Computed values

Task: estimate the PW6B95-D3(BJ)//ωB97X-D3(BJ) result for the reactant complex of the gas-phase abstraction Ru(CH2CHCHCH2)(PhEt) + O → Ru(cyclo[C(CH2CH2)CHCHCHCHCH])(CH2CHCHCH2) + OH (triplet; PhEt: ethylbenzene) (remark: not checked against measurements).
Answer: relative enthalpy at 298 K (vs. separated reactants) -206.2 kJ/mol

Q: What does PBE0-D3(BJ)//ωB97X-D3(BJ) give for the Mo(CO)₅···SiH(OSiH₃)₃ precursor complex en route to MoH(Si(OSiH₃)₃)(CO)₅ in the gas phase (singlet; second reactant: a molecular model of a hydride; surface modeled: silica) (remark: not checked against measurements)?
A: The relative enthalpy at 298 K (vs. separated reactants) is -82.4 kJ/mol.